Simulation summary

Compound, Case, Method, Remark, Result
clean tungsten (110) surface, "reaction Mo(CO)6 → Mo(CO)5* + CO* at a full inhibitor layer of (dimethylamino)trimethylsilane (bound by SiMe3(NMe2) → SiC5H14N* + ½ H2; 2.0 per nm²), less one molecule per cell,, 1.48 nm² supercell, gas pressure 10 Pa", transition-state theory on r2SCAN+rVV10, not checked against measurements; an upper limit; with estimated vibrations, log10 of the probability of reaction per gas-surface collision at 250 °C 0.0
gas-phase reaction HfMeCl3 → HfCl3 + Me, -, ωB97M-V//PBE0-D3(BJ), not checked against measurements, "bond dissociation energy at 298 K (as an enthalpy) 326.6 kJ mol⁻¹; reaction Gibbs energy, Δ_rG, at T = 298 K and p = 1 bar 282 kJ mol⁻¹; reaction Gibbs energy, Δ_rG, at T = 500 K and p = 1 bar 252 kJ mol⁻¹; reaction Gibbs energy, Δ_rG, at T = 700 K and p = 1 bar 223 kJ mol⁻¹"
gaseous InCl2(NC4H8)⁺, "doublet, cation of: dichloro(pyrrolidino)indium", ωB97X-D3(BJ), the ion is at best metastable, zero-point energy E_ZP 3.280 eV
pristine Ru(0001) against a methylated amorphous SiO2 model of SiOCH bearing 2.8 Si-CH3 and 1.4 OH groups per nm², "initial uptake of bis(ethylcyclopentadienyl)ruthenium after the inhibitor acetic acid (100 Pa; a full layer wherever it stays), partial pressure of the precursor: 10 Pa", transition-state theory on optB88-vdW//r2SCAN+rVV10 (no better than guessing on published processes), "r2SCAN+rVV10 missed its lab check on sticking probabilities; first steps on ideal surfaces, not a film's selectivity; one patch of a glass that a learned potential made; the slab may have a lower form; this approach missed its lab check on selectivity; uptake on Ru(0001) is rough", log10 of the ratio of the uptake rate on Ru(0001) to that on SiOCH at 150 °C -17.5; log10 of the ratio of the uptake rate on Ru(0001) to that on SiOCH at 250 °C -15.3; log10 of the ratio of the uptake rate on Ru(0001) to that on SiOCH at 350 °C -13.7